DFT results

Compound  System  Theory  Remark  Core-level C 1s binding energy (from the vacuum level of the adsorbate-free surface, calibrated to one measured line) [eV]
α-cristobalite SiO2(101) slab with single (Q3) silanols at a coverage of 4.9 nm⁻²  C atom (in C4H12NSi; bonded to 3 H and C; one of 2 alike) of the adsorbed product of the step O-H* + SiH2(NEt2)2 → O-SiH2(NEt2)* + HNEt2, coverage 0.61 per nm²  r2SCAN ΔSCF on r2SCAN+rVV10 geometries  its lab check passed, but had no case like this; the product may have lower forms  290.38